Simulation summary

## an extra Ir atom in amorphous Si4O5N2, charge -1, Fermi level at mid-gap, mean over cells' lowest sites
r²SCAN+rVV10 on r²SCAN geometries results
remark: not checked against measurements; a learned potential made the glass
solution energy (against bulk Ir): 2.91 eV
solution energy (against a free Ir atom): -4.66 eV

## Ta interstitial in a-Al2O3, net charge +3, Fermi energy at midgap, cell average over ground-state sites
r²SCAN+rVV10 on r²SCAN geometries results
remark: not checked against measurements; a learned potential made the glass
solution energy (against bulk Ta): 1.20 eV
solution energy (against a free Ta atom): -7.10 eV

## MoP in P-6m2, Ir on P's site
RPBE on r²SCAN geometries results
remark: not checked against measurements
solution energy (against bulk Ir and bulk P): 3.67 eV

## TiSi in Pnma, Y on Si's site
PBEsol on r²SCAN geometries results
remark: not checked against measurements
solution energy (against bulk Y and bulk Si): 4.60 eV

## an extra Mo atom in amorphous ZrO2, charge +6, Fermi level at mid-gap, mean over cells' lowest sites
DFT (r2SCAN) results
remark: not checked against measurements; a learned potential made the glass
solution energy (against bulk Mo): 0.63 eV
solution energy (against a free Mo atom): -4.98 eV

## non-crystalline GeSe2, one CO molecule, lowest-energy interstitial site of one cell, centre 3.29 Å from the nearest pristine host atom, shortest contact with the host C···Se 3.41 Å
PBE0-D3(BJ) on r²SCAN+rVV10 geometries results
remark: not checked against measurements; a learned potential made the glass
solution energy (from the free gas, negative if bound): -0.30 eV

## Ti2N in P42/mnm, Sb on Ti's site, rich limits set by the pure elements or spontaneous vacancies, ignoring other compounds
optB86b-vdW on r²SCAN geometries results
remark: not checked against measurements; may not be converged with the cell's size
solution energy (Ti-rich, Sb from bulk Sb): 4.33 eV
solution energy (N-rich, Sb from bulk Sb): 2.15 eV

## interstitial Y atom in porous organosilicate glass (SiCOH) with two methyls per three Si atoms, charge state 0, ground-state site in each structural model, averaged over models
DFT (r2SCAN) results
remark: not checked against measurements; the glass is a bond-switching model
solution energy (against bulk Y): 0.64 eV
solution energy (against a free Y atom): -3.47 eV

## W interstitial in a-GeSe, net charge +3, Fermi energy at midgap, cell average over ground-state sites
HSE06 on r²SCAN geometries results
remark: not checked against measurements; a learned potential made the glass
solution energy (against a free W atom): -5.79 eV

## PtAl2 in Fm-3m, substitutional molybdenum impurity at the platinum site (Mo_Pt), chemical-potential range limited by precipitation of the pure elements or by vacancies forming spontaneously, without other compounds as competing phases
optB86b-vdW on r²SCAN geometries results
remark: not checked against measurements
solution energy (Pt-rich, Mo from bulk Mo): 4.32 eV
solution energy (Al-rich, Mo from bulk Mo): 1.66 eV

## TaN in P-62m, substitutional platinum impurity at the nitrogen site (Pt_N), chemical-potential range limited by precipitation of the pure elements or by vacancies forming spontaneously, without other compounds as competing phases
RPBE on r²SCAN geometries results
remark: not checked against measurements; may not be converged with the cell's size
solution energy (Ta-rich, Pt from bulk Pt): 4.86 eV
solution energy (N-rich, Pt from bulk Pt): 6.83 eV

## W in Im-3m, La on W's site
RPBE on r²SCAN geometries results
remark: not checked against measurements; may not be converged with the cell's size
solution energy (against bulk La): 4.17 eV